Calculated properties

According to PET-MAD-S 1.6 (machine-learned potential), ZrCu₅P in P4/mmm, #123 has a Hill-averaged shear modulus GH of 17.85 GPa, a VRH-averaged elastic modulus E of 50.99 GPa, a stiffness matrix element C11 of 152.1 GPa, a stiffness matrix element C12 of 113.3 GPa, a stiffness matrix element C13 of 97.79 GPa and a stiffness matrix element C33 of 148.0 GPa.

At the PBE0-1/3 level, GaGeTe in C2/m, #12 shows a theoretical direct band gap of 1.816 eV.

According to LC-ωPBE, CsRbHCl in R3m, #160 has a theoretical direct band gap of 9.709 eV, a Hill-averaged shear modulus GH of 6.61 GPa, a VRH-averaged elastic modulus E of 16.63 GPa, a stiffness matrix element C11 of 18.68 GPa, a stiffness matrix element C12 of 6.94 GPa and a stiffness matrix element C13 of 8.21 GPa.

According to MACE-MPA-0+D3(BJ) (machine-learned potential), K₂PtSb₂ in Cmcm, #63 has an E_form of -0.41 eV atom⁻¹.

According to HSE06, HfNbN₂ in P3̄m1, #164 has a DOS near EF (about ±0.2 eV) of 0.143 states/eV per atom.

According to MACE-MPA-0+D3(BJ) (machine-learned potential), Cd₂HfO₄ in C2/m, #12 has a volume per atom of 13.5 Å^3/atom.

According to HSE06, Sr2Al3Zn in R-3m has a DOS near EF (about ±0.2 eV) of 0.477 states/eV per atom.

At the DD-RSH-CAM level, C₂F₆O₃ in P1̄, #2 (at 4.5 GPa) shows a theoretical E_gap of 12.58 eV.

According to HSE06, InGa₂Al₂As₅ in I4̄m2, #119 has a theoretical direct band gap of 1.473 eV.

At the LDA level, Li2H4O2BrI in Pmm2 (+1% uniaxial strain along [001]) shows a min. optical phonon freq. at Γ (imag. as negative) of 50.39 cm-1, an average ε∞ of 3.409 and a long-wavelength refractive index n∞ averaged over polarisation directions of 1.846.

According to PBEsol, CsRbSb₂F₈ in C2, #5 (remark: without LO-TO splitting) has a top zone-centre optical mode of 545 cm-1.

At the PET-MAD-S 1.6 (machine-learned potential) level, B₆P₂AsSb₃ in P3m1, #156 (-0.8% biaxial strain in the (10-10) plane) (remark: without LO-TO splitting) shows a top zone-centre optical mode of 783 cm-1.

At the HSE06 level, In₂GaAl₂N₅ in R3m, #160 (+1% uniaxial strain along [1-100]) shows a theoretical direct band gap of 1.904 eV.

At the r²SCAN level, MgCaO₂ in R3̄m, #166 (-2.4% biaxial strain in the (0001) plane) shows a theoretical E_gap of 4.89 eV.

At the HSE06 level, Ta₄CuAl₃ in P3m1, #156 shows an E_form of 0.02 eV atom⁻¹.

At the LDA level, Mg₂LaZn₂ in I4/mmm, #139 (-3% biaxial strain in the (110) plane) (remark: doubtful) shows a strain energy of 12.28 meV/atom.